Computed values

A C atom (in C13H17O4Zr; bonded to H, O and 2 C; one of 2 alike) of the adsorbed product of the step O-Zr(MeCp)2(OMe)* + O3 → O-Zr(MeCp)(OMe)(MeCpO3)* (earlier: Zr(MeCp)2Me(OMe) binds at O-H and loses Me as CH4) on silanol-terminated SiO$_2$ (α-cristobalite, (101) face) with 4.9 single ≡Si–OH sites per nm² (surface coverage 0.61 nm⁻²) was studied in r2SCAN+rVV10 (remark: the product may have lower forms), where its interatomic distance between bonded C and H atoms equals 1.09 Å, its interatomic distance between bonded C and O atoms equals 1.44 Å, its shortest C-C bond distance equals 1.50 Å, its maximum C–C bond length equals 1.56 Å and its vertical distance above the highest heavy atom of the adsorbate-free surface equals 1.8 Å. the metathesis reaction Rh(C$_2$H$_5$)Cl$_2$ + Zn(C$_2$H$_5$)$_2$ → Rh(C$_2$H$_5$)$_2$Cl + Zn(C$_2$H$_5$)Cl in the gas phase was studied in PBE0-D3(BJ)//ωB97X-D3(BJ) (remark: not checked against measurements; a ground state's spin is unsure), where its enthalpy change of the reaction at 298 K equals -140.6 kJ mol⁻¹. Mo replacing Zn in ordered Mg$_{0.25}$Zn$_{0.75}$Se [P$\bar{4}$3m] (ordered phase of the alloy) was studied in HSE06, where its shortest Mo–Se separation, defect charge +2 equals 2.43 Å, its off-center distance of the Mo dopant, charge state +2 equals 0.02 Å, its shortest Mo–Se separation, defect charge +1 equals 2.51 Å, its off-center distance of the Mo dopant, charge state +1 equals 0.03 Å, its shortest Mo–Se separation, defect charge 0 equals 2.56 Å and its off-center distance of the Mo dopant, charge state 0 equals 0.15 Å. An O atom (in C3H5O2; bonded to C, and to Hf of the surface; one of 2 alike) of reacted EtCOOH (split into C3H5O2 (on Hf) and H (on O)) on clean ($\bar{1}$11) face of HfO$_2$ in the monoclinic phase (surface coverage 0.76 nm⁻²) was studied in PBEsol ΔSCF on r2SCAN+rVV10 geometries (remark: its lab check passed, but had no case like this; other products may be lower), where its O 1s binding energy (referenced to the vacuum level of the adsorbate-free surface, calibrated to one measured line) equals 537.22 eV and its O 1s CLS relative to the substrate component equals 1.56 eV. Within optB88-vdW//rev-vdW-DF2, formation of cyclo[C(O)CCHCHCHCCHCH]* and H* from cyclo[C(O)CCH$_2$CHCHCCHCH]* on the Rh(100) facet (remark: the same calculation in rev-vdW-DF2 missed its lab check) is found to have an activation energy (E$_a$) relative to the adsorbed reactant state of 0.91 eV. An O atom (bonded to 1 In and 2 Zn; 3.93 Å from the defect) at interstitial H (charge -1; as a hydroxyl; nearest metals Zn at 2.4 Å, Zn at 2.5 Å, In at 2.9 Å, Zn at 3.0 Å and In at 3.1 Å) in amorphous In-Zn-O with In:Zn = 1:2 was studied in LAK on r2SCAN geometries (remark: such values missed their lab check; a learned potential made the glass; it may ionize in a larger cell; metals trap two of the electrons, and in HSE06 such forms are almost never as stable as charge +1; includes a lasting rearrangement of the glass), where its ¹⁷O quadrupolar coupling constant C_Q equals 4.18 MHz. Within rev-vdW-DF2, the reaction Zr(CH3)2(Cp)* → Zr(CH3)2* + (Cp)* on Al-terminated D023-ZrAl3(110) (remark: this method missed its lab check; a much lower path may exist; DFT didn't follow the whole path) is found to have an activation energy (E$_a$) relative to the adsorbed reactant state of 1.98 eV. interstitial H in amorphous In-Ga-Mg oxide (In:Ga:Mg = 1:1:1) (154-atom sample no. 3) was studied in DD-PBE0 (remark: a learned potential made the glass; not checked against measurements), where its charge transition level ε(+1/-1) below the CBM using the lowest-energy site of each charge state (-1 state restricted to the hydride) equals -0.08 eV and its CTL (+1/-1) depth from the CBM, most stable site at each charge equals 0.19 eV. An O atom (bonded to 3 Ga at 1.82 to 1.95 Å) (the lower in coupling of 2 such) in amorphous Ga2O3 (defect-free, quenched sample 8) was studied in r2SCAN with semicore states (remark: such values missed their lab check; a learned potential made the glass), where its ¹⁷O quadrupolar coupling constant C_Q equals 4.76 MHz. a wurtzite Al$_{0.86}$B$_{0.14}$N(0001) film sandwiched between Ta-terminated TaN(111) electrodes under short-circuit conditions (rock-salt TaN contacts strained to fit a film 8 cation layers thick, ordered alloy with the less common cation in zigzag chains, single polarization domain) was studied in r2SCAN+rVV10 (remark: not checked against measurements; an interface reacted), where its polarisation along the film normal at mid-thickness as a proportion of its bulk value equals 101 %. Within HSE06, In_Si defect near the interface between amorphous SiO$_2$ and the amorphous InGaZnO$_4$ beneath it (z = 2.1 Å into a-SiO$_2$ (z = 0 at interface 1), bonding neighbors: 4 O) (remark: one site in one model; its depth differs with its charge) is found to have a spin-only total magnetic moment of the supercell, charge state +1 of 0.00 μ_B, a minimum bond length at the In atom (In–O bond), charge state +1 of 1.943 Å and an atomic charge of In in the intrinsic atomic orbital basis, charge state +1 of 1.23 e. Be substituting for Ta in amorphous Ta$_{40}$W$_{35}$Si$_{25}$ (arithmetic mean over sites) was studied in r2SCAN (remark: not checked against measurements; a learned potential made the glass; only 2 sites gave a value), where its substitution energy relative to bulk Be and bulk Ta equals 1.09 eV. the gas-phase dissociation SeH(hmds) → Se(hmds) + H (hmds: bis(trimethylsilyl)amido) was studied in PBE0-D3(BJ)//ωB97X-D3(BJ) (remark: not checked against measurements), where its bond dissociation energy D_0 equals 2.72 eV. Within rev-vdW-DF2//r2SCAN+rVV10, the etch step (*Ge)(*GeH)2GeH + NH3(g) → (*GeH)2GeH(NH2) + *GeH (NH3 breaking the Ge-Ge back bond) on Ge(110), with one H on each top Ge atom (1.36 nm² cell) (remark: r2SCAN+rVV10 missed its lab check on barriers) is found to have an activation energy from the adsorbed state of 1.25 eV, a transition-state energy minus the sum of the isolated reactant energies of 1.09 eV, an E$_a$,rev of 0.28 eV and an overall barrier height (largest energy of any state relative to any preceding state) of 1.25 eV. Within PBEsol, beryllium and germanium co-doped AlN, hexagonal BN-like polymorph with planarity enforced, 4.17% and 4.17% of cation sites respectively (cell and ions relaxed to zero stress, single Al$_{44}$Be$_2$Ge$_2$N$_{48}$ SQS cell) (remark: not checked against measurements) is found to have an energy relative to the wurtzite-type (B4) structure of 212.7 meV per formula unit. Within LAK + Landauer transport, the S-doped Σ5 (310)[001] symmetric tilt grain boundary in bcc W (interstitial segregant, 3.15 atoms/nm² of boundary) (remark: the same calculation in r2SCAN missed its lab check on pure metals' clean boundaries; the solute changed the boundary's structure; the functionals differ widely on the added resistance; may not be converged) is found to have a solute-induced increase in specific grain boundary resistance of 0.1 fΩ m², a resistance-area product of 1.39 fΩ m², a mean probability of electron backscattering at the interface of 51.5 % and a Landauer conductance per unit cross-sectional area of 0.3712 ×10¹⁵ S/m². SnS-type Janus monolayer SnGeS$_2$ having Ge–S atoms on the top face and Sn–S atoms on the bottom face (homogeneous polarization reversal with the lattice held fixed) was studied in LDA (remark: not checked against measurements), where its switching barrier E$_b$ equals 63.83 meV per 4-atom cell. the reaction CoH(PF3)4* → Co(PF3)4* + H* on Co/Si-terminated CoSi(100) precovered with 20.5 Co per nm² (1.56 nm² cell) was studied in harmonic transition-state theory on RPBE//rev-vdW-DF2 (remark: may include the slab's own magnetism; it may split as it lands; may be too fast, as any rise to the separated fragments isn't counted; the reactant is unbound in this method, so this means little), where its lg(k$_{fwd}$/s⁻¹) at 200 °C equals 10.9, its lg(k$_{fwd}$/s⁻¹) at 300 °C equals 11.2 and its lg(k$_{fwd}$/s⁻¹) at 400 °C equals 11.5. [AsO$_2$(C$_6$H$_4$O$_2$)]3− in water (trigonal pyramidal, singlet, ligand bound by 1 phenolic O; ligand, in any protonation state: catecholate) was studied in B3LYP-D4/C-PCM with no outer waters, where its vibrational ZPE equals 235.5 kJ mol⁻¹ and its arsenic coordination number (CN) equals 3. Within r2SCAN on r2SCAN+rVV10 geometries, a Cl atom (bonded to Si of the surface) of reacted SiCl4 (split into Cl3Si (on C and Si) and Cl (on Si)) on adsorbate-free 4H-SiC(11$\bar{2}$0) surface (surface coverage 0.93 nm⁻²) (remark: other products may be lower) is found to have a ground-state QTAIM charge of Cl of -0.77 e, a net Bader charge of the core-ionized chlorine atom, core-hole charge included of -0.03 e and a number of electrons gained by the adsorbate on core-hole formation from Bader analysis, which overestimates the charge transfer of 0.20. Within r2SCAN, As replacing Te in CdTe (cadmium telluride) (charge-state-specific ground-state geometry) (remark: not checked against measurements) is found to have an isotropic elastic dipole in charge state -1 with the Fermi level at the VBM (positive for lattice expansion) of -4.1 eV. Within r2SCAN, Cd_Al at an (a+c)-type threading mixed dislocation in AlN (aluminum nitride) [P6$_3$mc] (b = (1/3)⟨11-23⟩, u = [0001], gliding on (1$\bar{1}$00), lowest-energy core of those found, linear defect density 1/(10.0 Å)) is found to have a distance between Cd and its closest neighboring atom at the core, charge -1 of 2.26 Å, a Löwdin Q(Cd), core site, charge state -1 of 1.51 e, a distance from the dislocation core center to the most stable site, q = -1 of 3.7 Å and an excess Voronoi volume of its most stable site in the clean dislocation core, for charge state -1 of 15.1 %. Within ωB97M-V/SMD//B3LYP-D4, the aqueous oxidation of the Si-Si bond of SiH(OH)-SiH2 in the ring SiH(OH)(SiH2)3 (a cluster model of amorphous silicon) by HO2⁻ (1 M etchant, +3 explicit H2O, multi-step oxidation) (remark: this method missed its lab check) is found to have a largest free energy barrier at 25 °C measured from the reactants or any preceding on- or off-pathway minimum of 41.8 kJ mol⁻¹ and a per-bond log10 TST rate (rate in s⁻¹) for 1 M etchant at T = 25 °C of 5.5. missing oxygen atom in amorphous In-Ga oxide with an In-to-Ga atomic ratio of 2:1 (averaged over 3 O sites, each coordinated by 3 In) was studied in HSE06 (remark: a learned potential made the glass; not checked against measurements), where its smallest single-jump barrier for the vacancy to move, charge +2 equals 0.93 eV. Ga on W's site in amorphous W50Si20N30 (mean over sites) was studied in r2SCAN (remark: not checked against measurements; a learned potential made the glass; only 2 sites gave a value; sites were chosen for an easy hop of the host's atom), where its migration barrier into a neighboring W vacancy equals 0.62 eV. Within PBEsol on r2SCAN geometries, Ga replacing Al in AuAl$_2$ (purple gold) [Fm$\bar{3}$m] (rich limits from the elemental reference phases or the onset of spontaneous vacancy formation, neglecting secondary compound phases) (remark: not checked against measurements) is found to have a defect formation energy of dissolved Ga, Au-rich chemical potentials, bulk Ga reference of -0.35 eV and a defect formation energy of dissolved Ga, Al-rich chemical potentials, bulk Ga reference of 0.33 eV. A Se monovacancy in ZnSe (zinc(II) selenide) (μ$_{tot}$(q = +1) = 1 μB, μ$_{tot}$(q = 0) = 0 μB) was studied in r2SCAN (remark: one charge is never the lowest (negative U); one vibration describes it poorly; from an extrapolated curve; such barriers missed their lab check, and real ones can be far lower), where its classical activation energy for electron capture at charge +1, from the CC diagram equals 0.00 eV, its Marcus activation energy for electron capture by the defect in charge state +1 equals 0.00 eV, its classical barrier for hole capture at charge state 0 (configuration-coordinate diagram) equals 0.12 eV and its Marcus hole-capture barrier, q = 0 equals 0.08 eV. Within HSE06, Mg on In's site next to Zn on In's site in bixbyite In2O3 [Ia-3] (charge -1, spin 1/2, on the In site with 6 O at a mean 2.18 Å and the In site with 6 O at a mean 2.19 Å, about C1 symmetry, nucleus: In with 6 O at 2.15 to 2.20 Å, 2.17 Å from the atom with the most spin) (remark: this charge is never the stable one; the isotropic part lacks core polarization) is found to have a ¹¹⁵In HFC tensor principal value closest to zero of -109 MHz, an A(¹¹⁵In) principal value (second largest in magnitude) of -112 MHz and a principal ¹¹⁵In hyperfine coupling constant of largest magnitude of -119 MHz. Within HSE06, vacancy-compensated, anion-doped Pca2₁ Hf$_{0.5}$Zr$_{0.5}$O$_2$ with C on 3.12% of anion sites and 3.12% of O sites empty (cell and ions relaxed to zero stress, single Hf$_{16}$Zr$_{16}$C$_2$O$_{60}$ SQS cell) (remark: not checked against measurements) is found to have a mean electronic dielectric constant of 4.77. A Ga atom (bonded to 1 O at 1.90 Å and 3 N at 1.91 to 1.94 Å; bonded to the added O; 1.4 Å into the Al0.25Ga0.75N from the interface at the N face (000-1) of Al0.25Ga0.75N) at an N dangling bond (backed by two Ga and one Al) with O in place of the N (charge 0; 1.1 Å into the Al0.25Ga0.75N from the interface at the N face (000-1) of Al0.25Ga0.75N) in a stack of SiO2 on the polar faces of Al0.25Ga0.75N was studied in r2SCAN ΔSCF on HSE06 geometries (remark: atoms' shifts narrowly missed their lab check; one small model of the interface), where its ΔE$_B$(Ga 2p) with respect to the mean E$_B$ inside the Al$_{0.25}$Ga$_{0.75}$N without the defect equals 0.58 eV. Ag replacing C in Si$_2$CN$_4$ (silicon carbodiimide nitride) [Aea2] was studied in HSE06, where its no-phonon line energy for electron trapping by the defect in charge state -1 equals 2.98 eV, its reorganisation energy λ for electron capture by a centre of charge -1 equals 1.07 eV, its mean phonon energy E$_{ph}$ for capture of an electron by the -1 charge state equals 82 meV, its classical nonradiative multiphonon (NMP) barrier for electron capture in charge state -1 equals 0.85 eV, its free-to-bound emission peak (radiative electron capture, initial q = -1) equals 1.91 eV and its free-to-bound emission linewidth at 300 K (electron capture in charge state -1) equals 0.73 eV. Within PBEsol on r2SCAN+rVV10 geometries, a shorted capacitor of tetragonal (P4mm) BaTiO3 (001) on SrO-ended SrRuO3(001) and under SrO-ended SrMoO3(001) (17 cation planes thick, ending in TiO2, cubic perovskite SrRuO3 and cubic perovskite SrMoO3 strained to fit the film, abrupt single-domain model, polarized away from the top interface) (remark: not checked against measurements; sensitive to the k-mesh; sensitive to spin; a band edge is near the Fermi level in r2SCAN+rVV10, so carriers may spill into the film) is found to have an electric field in the film perpendicular to the interfaces (positive in the polarisation direction) of -0.8 MV/cm.